Q: What does HSE06 (relaxed in HSE06) give for F_O in amorphous In-Ga oxide (In:Ga = 1:5) (remark: a learned potential made the glass; not checked against measurements)?
A: The standard deviation over sites of the Fermi level, counted upwards from the conduction band minimum, at which the ion takes two electrons and parts into a neutral O vacancy and a distant ion (charge +1) is 0.22 eV.